First-principles data

At the rev-vdW-DF2 level, the decomposition of surface-bound HCOOH to surface-bound CHOH and O on Ir(111) with 7.8 coadsorbed Cl atoms per nm² (1.03 nm² surface supercell) (remark: the layer rearranges into a higher form than its reference, and a lower one may exist; the search may have missed a lower arrangement of the layer) shows a d(O–C) at the transition state for the bond being cleaved of 2.07 Å, a modulus of the imaginary harmonic frequency of the transition structure on a rigid slab of 224 1/cm, a net charge on the adsorbate at the saddle point (Bader partitioning) of -0.45 e and an E<sub>ZPE</sub>(TS) − E<sub>ZPE</sub>(IS) of -0.04 eV.